Relaxed structures from a DFT study of a free-standing 0.47 nm diameter [100] nanowire of Al3Zr (I4/mmm); D023 structure, 4 atoms per repeat

They can include metastable forms, forms that only their symmetry keeps from distorting, and reference structures, such as a clean host or a free molecule. Many lattices were held, and may come from another functional.

A wire (3 Al and 1 Zr atoms), relaxed in PBEsol:
4
Lattice="3.998 0 0 0 14.1 0 0 -7.05 12.211" pbc="T F F"
Zr 0 2.591 5.146
Al 1.999 4.481 5.174
Al 1.999 2.569 7.035
Al 0 4.459 7.067

A wire (3 Al and 1 Zr atoms), relaxed in r2SCAN:
4
Lattice="3.998 0 0 0 14.1 0 0 -7.05 12.211" pbc="T F F"
Zr 0 2.583 5.136
Al 1.999 4.482 5.19
Al 1.999 2.585 7.038
Al 0 4.45 7.058

A wire (3 Al and 1 Zr atoms, net moment 1.1 μB), relaxed in r2SCAN:
4
Lattice="3.998 0 0 0 14.1 0 0 -7.05 12.211" pbc="T F F"
Zr 0 2.605 5.158
Al 1.999 4.492 5.158
Al 1.999 2.552 7.046
Al 0 4.451 7.059
